Computed values

a-InGaZnO$_{4}$ cooled at a rate of 270 × 10¹² K/s, O atom (of a hydroxyl; neighbours Zn at 2.05 Å (which has 4 O), Ga at 2.06 Å (5 O), In at 2.59 Å (6 O); H at 0.976 Å; 0.98 Å from the defect) at interstitial H (charge +1; as a hydroxyl; nearest metals Ga at 2.4 Å, Zn at 2.5 Å, Zn at 2.6 Å, In at 2.9 Å and Zn at 2.9 Å); r2SCAN with a full core hole (remark: such values missed their lab check; a learned potential made the glass; includes a lasting rearrangement of the glass); change in oxygen K-edge X-ray absorption onset energy from that of the same atom without the defect: 1.56 eV; O K-edge XANES centroid shift (same atom, with defect minus without): 0.93 eV
the aqueous cleavage of the Si-O bond of SiF2-O in the ring SiF2O(SiH2O)2 (a cluster model of strained SiO2) by HF with H3O⁺, 3 further explicit waters, etchant at 1 mol/L, its parts already together, associative path; PBE0-D3(BJ)/SMD//B3LYP-D4 (remark: this method missed its lab check); Gibbs free energy barrier at 25 °C (largest rise from the reactants or any preceding minimum): 67.3 kJ mol⁻¹; log10 of the Eyring rate constant per bond (s⁻¹) at 25 °C and 1 M preassociated etchant: 1.0
β-Si$_{3}$N$_{4}$(0001) functionalized with 6.0 NH$_{2}$ and 6.0 NH per square nanometer, reaction N-SiH2(NEt2)* + NH2 → N-SiH(NEt2)* + NH3 (hydrogen abstraction by a radical; following N-H* + SiH2(NEt2)2 → N-SiH2(NEt2)* + HNEt2; the grafted Si is bonded to one NH of the surface), slab area 1.50 nm² per cell; transition-state theory on HSE06-D3(BJ)//r2SCAN+rVV10 (remark: not checked against measurements); log10 reaction rate (s⁻¹ per free site, from the gas, 1 Torr, 200 °C): 4.9; log10 reaction rate (s⁻¹ per free site, from the gas, 1 Torr, 300 °C): 4.7; log10 reaction rate (s⁻¹ per free site, from the gas, 1 Torr, 400 °C): 4.5; log_10 k(100 °C) for barrier crossing by the adsorbed reactant (k in s⁻¹): 11.1; log_10 k(200 °C) for barrier crossing by the adsorbed reactant (k in s⁻¹): 11.2; log_10 k(300 °C) for barrier crossing by the adsorbed reactant (k in s⁻¹): 11.2
the gas-phase dissociative ionization e⁻ + CFBr2I → CBr2I + F⁺ + 2 e⁻; B2GP-PLYP-D3(BJ)//ωB97X-D3(BJ) (remark: this method's mean absolute error is over its lab check's limit); thermodynamic threshold energy at 0 K: 21.63 eV
Si, complex formed by a substitutional gold dopant and a substitutional aluminum dopant, total spin moment of 1 μB in the +1 charge state and 2 μB in the 0 charge state; r²SCAN (remark: the spin is unsure; depends on the cell's size); configuration coordinate displacement ΔQ for the +1/0 transition: 0.87 amu^½ Å; largest shift in atomic position between the relaxed +1 and 0 charge states: 0.04 angstrom
gas-phase electron-impact dissociative ionization IrCl2Br2 + e⁻ → Cl⁺ + IrClBr2 + 2e⁻; ωB97M-V//ωB97X-D3(BJ) (remark: not checked against measurements; a ground state's spin is unsure); thermodynamic threshold energy at 0 K: 15.17 eV
Ni in place of one Al atom 2.4 Å below the Al(111) surface; rev-vdW-DF2 (remark: this method missed its lab check on pure metals); E$_{sub}$ (Ni replacing Al, vs. solid Al and FM solid Ni): -0.64 eV; E$_{segr}$ from a like site at 4.7 Å depth to this site (negative if exothermic): 0.07 eV
4H-SiC, complex formed by a substitutional nitrogen impurity at the carbon site and a substitutional magnesium impurity at the silicon site, 4H polytype, charge -1, Cs symmetry, local vibrational mode: the highest of 2, in a phonon gap; r²SCAN (remark: its lab check passed, but had no case like this); Δω$_{harm}$ (¹⁴N → ¹⁵N at the defect N): -14.4 cm⁻¹
α-cristobalite SiO2(101) with 4.9 single silanols per nm², reaction O-Hf(C5H5)(NMe2)2* + HCOOH → O-Hf(C5H5)(NMe2)(O2CH)* + HNMe2 (co-reactant's ligand exchange; following O-H* + HfCp(NMe2)3 → O-Hf(C5H5)(NMe2)2* + HNMe2; the grafted Hf is bonded to one O of the surface), 1.63 nm² cell; RPBE//r2SCAN+rVV10 (remark: not checked against measurements); E$_{ads}$ of the unreacted molecule (negative = bound): 0.05 eV; reaction energy from separated reactants to separated products: -1.04 eV; energy change from the separated reactants to the separated products, at the energetically preferred site found: -0.93 eV; reaction energy excluding product desorption (separated reactants to adsorbed products): -0.31 eV; desorption energy of the volatile product: -0.73 eV
bare buckled-dimer Ge(100), p(2×2) cell, following HBr adsorption to 0.8 × 10¹⁴ molecules cm⁻², reaction HBr(g) → HBr(surface, split or whole), 1.28 nm^2 surface supercell; r2SCAN+rVV10 (remark: this method missed its lab check on metals); coverage-averaged reaction energy, 0 → this coverage: -2.14 eV
monoclinic HfO$_{2}$ (No. 14), substitutional rhenium impurity at the hafnium site, total spin moment of 1 μB in the -4 charge state and 0 μB in the -5 charge state; HSE06 (remark: an unsure charge correction); transition level (5-/4-) above E$_{v}$: 5.11 eV; transition level (5-/4-) below E$_{c}$: 0.61 eV
gaseous IrBr3⁺, quartet, cation of: iridium tribromide; PBE0-D3(BJ)//ωB97X-D3(BJ) (remark: a ground state's spin is unsure); change in electronic energy from quartet to doublet: 0.05 eV